Simulation summary

Crystal  Symmetry  Theory  Result
MgAl2Te4  I-4  r²SCAN+rVV10  electron effective mass 0.55 m_e
C11H15N3O6  P-1  HSE06 hybrid DFT  calculated smallest valence-to-conduction band separation at the same k-point 2.66 eV; calculated E_gap with SO coupling 2.65 eV
orthorhombic RbPo  Pbam  HSE06 hybrid DFT  calculated smallest valence-to-conduction band separation at the same k-point 1.28 eV; calculated E_gap with SO coupling 0.88 eV; calculated minimum direct band gap with spin-orbit coupling 0.95 eV
monoclinic Ca-Pd-Sn compound Ca2Pd6Sn  C2/m  r2SCAN meta-GGA  ρ × λ (worst axis) 27.1 ×10⁻¹⁶ Ω m²
tetragonal Y2TiTaSi2 (yttrium titanium tantalum silicide)  P-4m2  r2SCAN meta-GGA  Vzz(Ta) -6.61 ×10²¹ V/m²; EFG asymmetry (Ta) 0.00; unsigned quadrupole coupling constant (QCC) of Ta 507 MHz; highest nuclear quadrupole resonance frequency of tantalum 109 MHz; Vzz(Si) 0.32 ×10²¹ V/m²; EFG asymmetry (Si) 0.14
tetragonal Ti-Ru-Sn compound TiRu4Sn3  I4/mmm  r2SCAN meta-GGA  Vzz(Ti) -0.06 ×10²¹ V/m²; EFG asymmetry (Ti) 0.00; unsigned quadrupole coupling constant (QCC) of Ti 0.334 MHz; highest nuclear quadrupole resonance frequency of titanium 0.072 MHz; Vzz(Ru) 0.95 ×10²¹ V/m²; EFG asymmetry (Ru) 0.23
monoclinic AgBiMoO5 (silver bismuth molybdenum oxide)  C2/c  r²SCAN with spin–orbit coupling  magnitude of the valence-band spin splitting 0.00 meV; valence-band linear Rashba/Dresselhaus spin-splitting coefficient 0.00 eV Å; conduction band spin-splitting energy 0.00 meV; spin-splitting strength α in the conduction band 0.00 eV Å
triclinic Ca2NbVO6 (calcium niobium vanadium oxide)  P-1  r²SCAN+U  effective mass of holes at 3° to the ab-plane normal 4.5 m_e; [110] hole mass 6.5 m_e; mh* at 3° from [1−10] 9.8 m_e